Simulation summary

We ran r2SCAN on r2SCAN+rVV10 geometries on a C atom (in C2H6GaO3; bonded to 3 H and O) of the adsorbed product of the step O-GaMe2* + O3 → O-GaMe(OOOMe)* (earlier: GaMe3 binds at O-H and loses Me as CH4) on hydroxylated β-Ga2O3(010) (5.8 terminal OH/nm², 5.8 bridging OH/nm²) (adsorption density 0.73 nm⁻²) (remark: the product may have lower forms) and found that its Bader charge of C (ground state) is 0.42 e, its Bader charge of C (with the core hole, counting its charge) is -0.63 e and its adsorbate's gain of Bader electrons with the core hole (which overstates the charge transfer) is 0.13.

We ran r2SCAN on r2SCAN+rVV10 geometries on a C atom (in CHF; bonded to H and F, and to N of the surface) of reacted CHF3 (split into CHF (on N) and 2 × F (on Si)) on bare (0001) β-Si3N4 (adsorption density 0.67 nm⁻²) (remark: the surface is metastable, as it has a lower form; other products may be lower; less sure, as electrons probably drifted into a level that the hole pulls down) and found that its Bader charge of C (with the core hole, counting its charge) is 0.18 e and its adsorbate's gain of Bader electrons with the core hole (which overstates the charge transfer) is 1.54.

We ran r2SCAN on r2SCAN+rVV10 geometries on a C atom (bonded to H, 2 C and Hf, and to 3 Ta of the surface) of intact adsorbed HfCp(NMe2)3 on bare Ta(110) (coverage 0.81 per nm²) (remark: partly dissociated, with a bond stretched by over 18%) and found that its Bader charge of C (ground state) is -0.52 e, its Bader charge of C (with the core hole, counting its charge) is -1.15 e and its adsorbate's gain of Bader electrons with the core hole (which overstates the charge transfer) is 0.81.

When a C atom (in C6H17HfN2O; bonded to 3 H and N; one of 2 alike) of the adsorbed product of the step O-Hf(NEtMe)3* + H2O → O-Hf(NEtMe)2(OH)* + HNEtMe (earlier: Hf(NEtMe)4 binds at O-H and loses NEtMe as HNEtMe) on ZrO2(-111) (monoclinic, hydroxylated, bridging OH at 4.5 nm⁻²) (adsorption density 0.75 nm⁻²) is calculated with r2SCAN on r2SCAN+rVV10 geometries (remark: the product may have lower forms), the Bader charge of C (ground state) is 0.41 e, the Bader charge of C (with the core hole, counting its charge) is -0.74 e, the adsorbate's gain of Bader electrons with the core hole (which overstates the charge transfer) is 0.17 and the range of the initial-state C 1s shifts over the like atoms (highest less lowest) is 0.07 eV.

We ran r2SCAN on r2SCAN+rVV10 geometries on a C atom (bonded to 3 H and Si; one of 3 alike) of intact adsorbed SiMe3Cl on adsorbate-free Pt (111) facet (adsorption density 0.94 nm⁻²) (remark: at best metastable, as a reacted form is lower) and found that its Bader charge of C (ground state) is -0.81 e, its Bader charge of C (with the core hole, counting its charge) is -1.47 e, its adsorbate's gain of Bader electrons with the core hole (which overstates the charge transfer) is 0.29 and its range of the initial-state C 1s shifts over the like atoms (highest less lowest) is 0.16 eV.

When F on C's site next to Ga on Si's site in 4H-SiC (space group P63mc) (4H polytype, charge +2, on the Si site with 4 C at 1.89 to 1.90 Å and the C site with 4 Si at 1.89 Å, atom: C with 3 Si at 1.85 to 1.88 Å and 1 Ga at 1.93 Å, 1.9 Å from the defect) is calculated with DFT-r2SCAN, the Bader charge of C (ground state) is -2.49 e and the change in the Bader charge of C (from the perfect crystal) is 0.28 e.

We ran r2SCAN on r2SCAN+rVV10 geometries on a C atom (in C5H15N2Sn; bonded to 3 H and N; one of 4 alike) of the adsorbed product of the step O-H* + SnMe(NMe2)3 → O-SnMe(NMe2)2* + HNMe2 on hydroxylated wurtzite ZnO(0001), with 5.6 bridging OH per nm² (coverage 0.92 per nm²) (remark: the slab has an unscreened polarization field; the product may have lower forms) and found that its Bader charge of C (ground state) is 0.40 e, its Bader charge of C (with the core hole, counting its charge) is -0.75 e, its adsorbate's gain of Bader electrons with the core hole (which overstates the charge transfer) is 0.16 and its range of the initial-state C 1s shifts over the like atoms (highest less lowest) is 0.33 eV.

We ran r2SCAN on r2SCAN+rVV10 geometries on a C atom (in C5HF6O2; bonded to H and 2 C) of reacted hexafluoroacetylacetone (enol) (split into C5HF6O2 (on Mg) and H (on O)) on bare MgO(100) (coverage 0.71 per nm²) (remark: other products may be lower; less sure, as electrons probably drifted into a level that the hole pulls down) and found that its Bader charge of C (with the core hole, counting its charge) is -1.25 e and its adsorbate's gain of Bader electrons with the core hole (which overstates the charge transfer) is 0.21.

When a C atom (in C2H3O2; bonded to 2 O and C) of the adsorbed product of the step OH* + AcOH → OAc* + H2O on hydroxylated (0001) surface of hexagonal La2O3 with 10.0 OH groups per nm² (adsorption density 0.83 nm⁻²) is calculated with r2SCAN on r2SCAN+rVV10 geometries (remark: one of several forms of this termination; the surface is metastable, as it has a lower form; the product may have lower forms; a little less sure, as it converged slowly), the Bader charge of C (with the core hole, counting its charge) is 0.44 e and the adsorbate's gain of Bader electrons with the core hole (which overstates the charge transfer) is 0.22.

When a C atom (in C8H10O2Ru; bonded to O and Ru, and to 3 W of the surface; one of 2 alike) of the adsorbed product of the step Ru(dmbd)(CO)3 → Ru(dmbd)(CO)2* + CO* (dmbd = 2,3-dimethylbutadiene) on bare W(110) (coverage 0.88 per nm²) is calculated with r2SCAN on r2SCAN+rVV10 geometries (remark: the product may have lower forms), the Bader charge of C (ground state) is -0.23 e, the Bader charge of C (with the core hole, counting its charge) is -0.73 e, the adsorbate's gain of Bader electrons with the core hole (which overstates the charge transfer) is 1.05 and the range of the initial-state C 1s shifts over the like atoms (highest less lowest) is 0.14 eV.

We ran r2SCAN on r2SCAN+rVV10 geometries on a C atom (in C5HF6O2; bonded to O and 2 C; one of 2 alike) of reacted hexafluoroacetylacetone (enol) (split into C5HF6O2 (on Y) and H (on O)) on surface-hydroxylated bixbyite-structured Y2O3(111) bearing 3.1 bridge-bonded OH per nm² (adsorption density 0.52 nm⁻²) (remark: other products may be lower; less sure, as electrons probably drifted into a level that the hole pulls down) and found that its Bader charge of C (with the core hole, counting its charge) is -0.23 e and its adsorbate's gain of Bader electrons with the core hole (which overstates the charge transfer) is 0.39.

We ran DFT-r2SCAN on brittle cleavage along a (001) sheet of C solutes occupying Si lattice sites in tetragonal moly disilicide (space group I4/mmm) (C11b structure, 2.44 C per nm² or 1 per 4 primitive cells of the plane, neutral cell, cut between atomic planes 1.33 Å apart, with Si outermost on both sides, with C in the crystal before cleaving) and found that its Bader charge of C is -1.22 e, its shortest C-Si distance is 2.102 Å and its expansion normal to the sheet is -0.02 Å.

When a surface C atom (bonded to 3 H, and to O of the adsorbate; 1.0 Å below the adsorbate-free surface's top heavy atom) beside reacted O2 (turned into CH3O2 (with CH3 from the slab, on Si)) on amorphous SiO2 with 2.1 OSiMe3 and 2.1 OH per nm² (coverage 0.69 per nm²) is calculated with r2SCAN on r2SCAN+rVV10 geometries (remark: one small patch, and a learned potential made the glass; the surface is metastable, as it has a lower form; other products may be lower), the Bader charge of C (ground state) is 0.50 e and the Bader charge of C (with the core hole, counting its charge) is -0.58 e.

When a C atom (bonded to O and S, and to O of the surface) of intact adsorbed COS on hydroxylated m-HfO2(-111) with terminal and bridging OH coverages of 2.3 and 2.3 nm⁻² (adsorption density 0.76 nm⁻²) is calculated with r2SCAN on r2SCAN+rVV10 geometries (remark: at best metastable, as a reacted form is lower; less sure, as electrons probably drifted into a level that the hole pulls down), the Bader charge of C (with the core hole, counting its charge) is 0.17 e and the adsorbate's gain of Bader electrons with the core hole (which overstates the charge transfer) is 0.76.

We ran r2SCAN on r2SCAN+rVV10 geometries on a C atom (bonded to 3 H and C; one of 3 alike) of intact adsorbed dicobalt hexacarbonyl tert-butylacetylene on adsorbate-free Ge(100) with buckled Ge-Ge dimers in a p(2×2) arrangement (adsorption density 0.78 nm⁻²) (remark: partly dissociated, with a bond stretched by over 18%) and found that its Bader charge of C (ground state) is -0.04 e, its Bader charge of C (with the core hole, counting its charge) is -1.12 e, its adsorbate's gain of Bader electrons with the core hole (which overstates the charge transfer) is 0.16 and its range of the initial-state C 1s shifts over the like atoms (highest less lowest) is 0.08 eV.

We ran r2SCAN on r2SCAN+rVV10 geometries on a C atom (bonded to 3 H and C; one of 2 alike) of intact adsorbed HNEt2 on adsorbate-free Cu (111) facet (adsorption density 1.14 nm⁻²) and found that its Bader charge of C (ground state) is 0.01 e and its range of the initial-state C 1s shifts over the like atoms (highest less lowest) is 0.14 eV.